Computed values

Within rev-vdW-DF2//r²SCAN+rVV10, MoCl5 adsorbed on a full inhibitor layer of 2,2,6,6-tetramethyl-3,5-heptanedione (enol) (bound by Hthd + OH* → C11H19O2* + H2O; 1.4 per nm²), less one molecule per cell, on amorphous SiO2 with 4.1 OH/nm² (A = 1.45 nm² per cell) (remark: not checked against measurements; one patch of a glass that a learned potential made; the slab has a lower form) is found to have a molecular ΔE_ads (negative for binding) of -1.09 eV.